Simulation summary

r2SCAN + Boltzmann transport with a constant relaxation time predicts that ScIr₃B₄ (space group P6₃/m) (r2SCAN structure) (remark: this method missed its lab check on Hall coefficients for a constant mean free path) has an ordinary low-field Hall coefficient R_H for B ∥ a at 295 K (negative for electrons) of 48.3 ×10⁻¹⁰ m³/C, an ordinary weak-field Hall coefficient at 295 K with the field along the c axis (negative for electron-like carriers) of 19.0 ×10⁻¹⁰ m³/C and an orientationally averaged weak-field ordinary Hall coefficient at 295 K of 38.5 ×10⁻¹⁰ m³/C.
r2SCAN+rVV10 predicts that SrTiO₃ (perovskite, 4 f.u. cell, 1 Zr in place of Ti) ((001) film clamped to the lattice of SrMoO3, space group P1, pseudocubic axes a ≤ b) (remark: this method missed its lab check; for one orientation of the dopants; the cell is polar, so this may be a frozen ferroelectric's response; r2SCAN+rVV10 missed a lab check of how strain shifts anatase's soft mode; omits the quantum motion that keeps real SrTiO3 non-polar) has a polar soft-mode frequency ω_SM along a of 97 cm^-1, a soft-mode wavenumber along b of 136 cm^-1, a soft phonon frequency for polarization along c of 158 cm^-1, a soft-mode fraction of the ionic dielectric constant along a of 0.12, a soft-mode fraction of the ionic dielectric constant along b of 0.17 and a soft-mode fraction of the ionic dielectric constant along c of 0.14.